formula, symmetry, system, method, remark, result
CH3C on IrAl(110) with mixed Al/Ir termination, -, slab cell with a surface area of 1.02 nm², rev-vdW-DF2, -, electron work function at a surface coverage of 4.9 nm⁻² 3.78 eV; layer-averaged Bader charge of the adsorbates at a surface density of 4.9 nm⁻² -0.65 e; electron work function at a surface coverage of 5.9 nm⁻² 3.58 eV; layer-averaged Bader charge of the adsorbates at a surface density of 5.9 nm⁻² -0.66 e; electron work function at a surface coverage of 7.8 nm⁻² 3.40 eV; layer-averaged Bader charge of the adsorbates at a surface density of 7.8 nm⁻² -0.69 e
InGaZnO4, P2/m, "N at an interstitial site (N_i), Ga and Zn ordered in rows, charge +2, spin 1/2, about Cs symmetry, nucleus: In with 6 O at 2.10 to 2.39 Å, 3.07 Å from the atom with the most spin, mean of 2 alike", HSE, -, N↑ − N↓ in the atom's Voronoi cell 0.004 electrons; s-orbital spin population in the atom's PAW sphere 0.002 electrons; N_p↑ − N_p↓ in the atom's PAW sphere 0.002 electrons; atomic d spin population ρ_d (PAW sphere) 0.001 electrons
gas-phase reaction Al(MeCp)Cl2 → Al(MeCp)Cl + Cl, -, -, r2SCAN+rVV10//PBE0-D3(BJ), not checked against measurements, "heat of reaction, ΔH, at 298 K 466.1 kJ/mol"
diffusion of the Ru vacancy along the Σ5 (210)[001] symmetric tilt grain boundary in CsCl-type RuAl, -, -, RPBE, not checked against measurements, defect formation energy at the boundary minus that of the same defect in bulk RuAl -0.46 eV